According to PBE, W₂MoN₃ (space group Cm, no. 8) has an incompressibility of 360 GPa.

According to PBE, ordered Ga₀.₅Al₀.₅P₀.₇₅As₀.₂₅ (space group Amm2, no. 38) has a cell length a of 3.937 Å, a unit-cell edge length b of 7.871 Å and a unit-cell edge length c of 11.11 Å.

At the LDA level, a neutral Ge vacancy defect in ordered CoGe₀.₂₅Si₀.₇₅ (space group R3, no. 146) (32-atom host supercell, chemical potentials taken from the elemental phases) shows an energy of formation of 2.25 eV.

At the r2SCAN level, a neutral In-on-As antisite in InAlAsSb (space group R3m) (28-atom cell) shows a density of electronic states g(E) within roughly 0.4 eV on either side of the Fermi level of 0.400 states/eV per atom.

At the LDA level, rock salt HfN (space group Fm3̄m, no. 225) shows a cell length a of 4.464 Å. Measurements on it find a = 4.524 Å (B1 (NaCl)).

According to LDA, ScVSn₂ (space group Pmn2₁, no. 31) has a density of electronic states g(E) within roughly 0.2 eV on either side of the Fermi level of 0.791 states/eV per atom, a spin polarisation in the vicinity of the Fermi level of 22.84 % and a largest single-site spin moment (m_max) of 1.461 μB.

According to PBE+D3(BJ), an atomically thin sheet of WSSe (space group P3̄m1, no. 164) (1-layer slab) (remark: doubtful) has an E_vac − E_VBM of 5.76 eV.

According to PBEsol, SnSi₂ (space group Imma, no. 74) has a volume per atom of 24.3 Å³ per atom.

At the LDA level, In₂GaP₂As (100) (space group Imm2, no. 44) (8.3 Å thick film) shows an E_vac − E_CBM of 4.12 eV.

At the SevenNet-l3i5 (machine-learned potential) level, an As-for-O substitution (site 4 of 6) in La₃YO₆ (space group P3m1, no. 156) (1-in-18 replacement) shows an energy of substitution of 5.40 eV.

At the vdW-DF-C09 level, the (11-20) surface of InBPAs (space group P3m1) (3.7 Å film) shows an E_vac − E_CBM of 4.29 eV.

According to PBE, neutral Lu on the Ru site in LuRu₂Si₂ (space group I4/mmm, no. 139) (simulation box of 25 atoms) has a mean outward relaxation of the nearest neighbours around the defect of 0.243 Å and a largest host-atom relaxation distance of 0.245 Å.

According to LDA, ordered Sn₀.₅Si₀.₅O₂ (010) (space group Cmmm, no. 65) (9.7 Å thick film) has an E_vac − E_CBM of 5.94 eV.

According to PBE, N substituting for C (site 2 of 4) in NbSi3C4 (space group P3m1) (1 in 16) has a cell length a of 3.129 Å, a unit-cell edge length c of 10.72 Å, an average distance from the dopant site to its 3 nearest neighbors of 1.891 Å and a volume change per atom of -0.546 %.

At the PET-OMAD-S+D3(BJ) (machine-learned potential) level, ordered CuBr₀.₅Cl₀.₅ (space group P4̄m2, no. 115) shows an incompressibility of 65 GPa.

According to r2SCAN, ordered Sc₀.₈Al₀.₂N (100) (space group C2/m, no. 12) (18.0 Å thick film) has an E_vac − E_VBM of 2.98 eV.

According to r2SCAN, PdAu2 (space group I4/mmm) has a volume per atom of 16.6 Å³ per atom.

At the PBEsol level, Cd₃F₂Cl₄ (space group I4/mmm, no. 139) shows an effective mass of electrons of 0.33 m_e.

At the PBEsol level, AgInTe₂ (space group R3m, no. 160) shows a cell length a of 4.578 Å, a unit-cell edge length c of 21.98 Å, a calculated density of 5.966 g/cm³, a mean distance to the closest neighbouring atom of 2.742 Å and a minimum atomic pair distance r_min of 2.700 Å. Measurements on AgInTe2 (chalcopyrite, I-42d) find a density of 6.12 g/cm³ (X-ray).

According to PBEsol, alpha-TiO (100) (14.1 Å thick film) has a density of electronic states g(E) within roughly 0.2 eV on either side of the Fermi level of 0.478 states/eV per atom.

At the MACE-MPA-0 (machine-learned potential) level, Pb₃S₂Se (001) (space group Immm, no. 71) (19.0 Å thick film) shows a specific surface energy of 0.30 J/m².

At the HSE06 level, SrPbMgMoO₆ (space group I4̄, no. 82) (remark: doubtful: it includes the strain energy of another functional's geometry) shows an energy relative to the composition-weighted average of Sr₂MgMoO₆ and Pb₂MgMoO₆ in their I4/m forms of -1.079 meV atom⁻¹.

At the PET-MAD-S 1.6 (machine-learned potential) level, Ta₂TiC₃ (001) (space group Immm, no. 71) (4.7 Å thick film) shows a specific surface energy of 4.17 J/m².

According to PBE, ZrGeTe₄ (110) (space group Cmc2₁, no. 36) (3.9 Å thick film) has an E_vac − E_CBM of 3.83 eV.

At the PBEsol level, ordered Hg₀.₅Zn₀.₅S (112̄0) (space group R3m, no. 160) (7.9 Å thick film) shows a mean distance to the closest neighbouring atom of 2.333 Å, a height difference between the highest and lowest nuclei in the film of 6.686 Å and a minimum atomic pair distance r_min of 2.261 Å.

According to PBEsol, Hf2CoNi3Si4 (space group Cm) has a volume per atom of 13.2 Å³ per atom.

At the PET-OMAD-S (machine-learned potential) level, Rb₂S₃ (100) (space group Cmc2₁, no. 36) (7.4 Å thick film) shows a specific surface energy of 0.21 J/m².

According to vdW-DF-cx, Cs2Y2Hg2SeS5 (space group Amm2) has a formation energy per atom of -1.59 eV per atom.

According to PBE+D3(BJ), a Cl-for-S substitution (site 2 of 3) in ordered GaSe₀.₆₂₅S₀.₃₇₅ (space group P1, no. 1) (1-in-6 replacement) (remark: doubtful: the moment doesn't fit the electron count, so bands are partly filled on this k-mesh) has a calculated widest gap in the density of states around EF of 0.517 eV and a calculated HOMO-LUMO energy gap ΔEHL of 0.000 eV.

According to PBEsol, a Cu-for-Mg substitution in MgB₂TiO₆ (space group R3̄, no. 148) (14.3% Cu doping) has a cell length a of 4.655 Å, a unit-cell edge length c of 14.49 Å, an average distance from the dopant site to its 6 nearest neighbors of 2.110 Å and a volume change per atom of -0.228 %.

According to r2SCAN+rVV10, a Sn-for-P substitution in BaCd₂P₂ (space group P3̄m1, no. 164) (1-in-12 replacement) has an energy of substitution of 1.89 eV.

At the SCAN level, ordered Hf₀.₂₅Ti₀.₇₅Si₀.₇₅Ge₀.₂₅ (space group Pm, no. 6) (remark: doubtful: it includes the strain energy of another functional's geometry) shows a formation energy per atom of -0.75 eV per atom.